Simulation summary

## monoclinic RbCdInI4Br2 [No. 5], +0.75% (001) biaxial strain
r2SCAN meta-GGA results
energy difference ΔE with respect to the unstrained lattice: 0.346 meV atom⁻¹
average in-plane normal stress (+ tensile, − compressive): 0.197 GPa

## trigonal La3YLu2O9 [No. 156], -2% (10-10) biaxial strain
DFT (PBEsol) results
energy difference ΔE with respect to the unstrained lattice: 3.789 meV atom⁻¹
average in-plane normal stress (+ tensile, − compressive): -2.070 GPa